DFT results

formula	space group	case	theory	result
trigonal Sn6GaCa7KTe7O42	P3	ion: Mn2+	r²SCAN+U, scaled to measurement	Mn²⁺ emission energy (r2SCAN+U) 2.53 eV
trigonal Ga2Ge2AsTe	P-3m1	-	DFT (r2SCAN)	net magnetic moment μ 0.00 Bohr magnetons per atom
BiSbO3	P21/c	(100) surface	DFT (r2SCAN)	ionization potential (IP) 5.66 eV
orthorhombic Al16GaInRu9Co9	Pmmm	-	DFT (r2SCAN)	formation energy per atom -0.57 eV/atom